Calculated properties

Ruddlesden-Popper Sr2TiO4 (space group I4/mmm), H substituting for O (next to 1 Ti), 1 in 20 by r²SCAN+D3(BJ)-ATM (remark: doubtful) → net spin magnetic moment per cell 0.111 μ_B, max. atomic spin moment m$_s$ 0.018 μ_B
trigonal WMo$_5$N$_3$ (space group P3m1, trigonal), neutral N-site vacancy (V$_{\mathrm{N}}$) (site 3 of 3), 36-atom cell, from the pure elements by PET-OMAD-S (machine-learned potential) → E$_f$ 1.56 eV
orthorhombic VIr$_5$ (space group Cmmm, orthorhombic), (010) surface plane, 11.4 Å film by HSE06 hybrid DFT → near-Fermi-level density of states (DOS, window half-width ≈ 0.2 eV) 0.651 states/eV per atom
delta′-Ti$_2$N, Ta substituting for Ti (Ta$_{\mathrm{Ti}}$), 1 in 20 by r²SCAN+SOC (remark: doubtful: it includes the strain energy of another functional's geometry) → ΔE$_{sub}$ 0.82 eV
linzhiite (FeSi$_2$), Na substituting for Fe (Na$_{\mathrm{Fe}}$), 12.5% Na by vdW-DF-cx → near-Fermi-level density of states (DOS, window half-width ≈ 0.4 eV) 0.419 states/eV per atom, near-E$_F$ spin polarization 17.62 %, net spin magnetic moment per cell 1.72 μ_B, max. atomic spin moment m$_s$ 0.443 μ_B
orthorhombic Sc$_4$HfN$_5$ (space group Immm, orthorhombic) by GAM → near-Fermi-level density of states (DOS, window half-width ≈ 0.2 eV) 0.143 states/eV per atom
LaZrPd2 (space group P4/mmm) by r2SCAN meta-GGA → calculated band gap E$_g$ 0.00 eV
InGa2N3 (space group Pmn21), Cd substituting for In, 1 in 4 by r2SCAN meta-GGA → ΔE$_{sub}$ 2.30 eV
Hf$_2$TaSi$_2$, slab model of the (100) surface, about 14 Å thick (on the ordered crystal's own axes) by HSE06 hybrid DFT → calculated band gap E$_g$ 0.00 eV
tetragonal LaAu$_4$ (space group I4/mmm, tetragonal), (001) surface plane, 7.2 Å film by TM (remark: doubtful: it includes the strain energy of another functional's geometry) → surface energy per unit area 1.05 J/m2
orthorhombic FeNiB (space group Pnma, orthorhombic) by r2SCAN meta-GGA (remark: doubtful: it includes the strain energy of another functional's geometry) → heat of formation -0.25 eV/atom
monoclinic Mg$_4$CuGa (space group C2/c, monoclinic), (001) surface plane, 9.5 Å film by optB86b-vdW → WF 3.77 eV
tetragonal ScPd$_7$Ge$_2$ (space group I4/mmm, tetragonal) by DFT (PBEsol) → heat of formation -0.66 eV/atom
tetragonal YRu$_2$Ga$_2$C (space group P4/mmm, tetragonal), Ag substituting for Ru (Ag$_{\mathrm{Ru}}$), 1 in 8 by HSE06 hybrid DFT → ΔE$_{sub}$ 3.23 eV
tetragonal Zr$_2$MnIr$_2$CuAl$_2$ (space group P-4m2, tetragonal), Ag substituting for Ir (Ag$_{\mathrm{Ir}}$) (site 1 of 2), 1 in 8 by vdW-DF-cx → near-Fermi-level density of states (DOS, window half-width ≈ 0.4 eV) 0.549 states/eV per atom
rhombohedral La$_2$CoNiO$_6$ (space group R-3, rhombohedral), (11-20) surface plane, 5.4 Å film by r2SCAN meta-GGA → near-Fermi-level density of states (DOS, window half-width ≈ 0.2 eV) 0.320 states/eV per atom, near-E$_F$ spin polarization -55.12 %, max. atomic spin moment m$_s$ 2.198 μ_B
RhGe4 (space group P3121) by r²SCAN+rVV10 → average volume per atom 17.3 Å³ per atom
scheelite-type LiScF$_4$, (001) surface plane, 7.5 Å film by HSE06 hybrid DFT → calculated minimum vertical band gap 8.542 eV
tetragonal YMnAu$_4$ (space group P4/mmm, tetragonal), (110) surface plane, 5.0 Å film by HSE06 hybrid DFT → WF 3.88 eV
tetragonal EuHBr (space group P4/nmm, tetragonal) by DFT (PBEsol) → lattice parameter a 4.053 Å, unit-cell edge length c 7.070 Å, D$_{calc}$ 6.658 g cm⁻³, average nearest-neighbor distance 2.637 Å, smallest interatomic separation 2.412 Å; vs measured: a = 4.196, c = 7.22 Å (matlockite type (PbFCl), single crystal, single-crystal X-ray diffraction)
CaZnAsCl, Te substituting for Cl in a sheet, 1 in 8 by DFT (PBEsol) (remark: doubtful: the moment doesn't fit the electron count, so bands are partly filled on this k-mesh) → net spin magnetic moment per cell 0.551 μ_B, max. atomic spin moment m$_s$ 0.095 μ_B
Ca3Y3AgS8 (space group R-3m), neutral Y vacancy, 30-atom cell, from the pure elements by MS1 (remark: doubtful: it includes the strain energy of another functional's geometry) → E$_f$ 5.53 eV
trigonal AlBNP (space group P3m1, trigonal), (11-20) surface plane, 4.7 Å film by DFT (PBEsol) → E$_{vac}$ − E$_{VBM}$ 5.44 eV
orthorhombic WMoSeTe$_3$ (space group Pmn2$_1$, orthorhombic) by HSE06 hybrid DFT → calculated band gap E$_g$ 1.21 eV